{"compound": "quartz (silicon(IV) oxide)", "space_group": "P3221", "system": "Zr on the Si site paired with a K interstitial defect, charge 0, spin 1/2, about C1 symmetry, nucleus: K with 8 O at 2.43 to 3.04 Å, part of the defect, 3.22 Å from the atom with the most spin", "method": "r2SCAN on HSE06 geometries", "remark": "this charge is never the stable one", "quadrupole coupling constant CQ of ³⁹K [MHz]": -5.12, "spin-up minus spin-down electron count in the atom's Voronoi cell [electrons]": 0.010}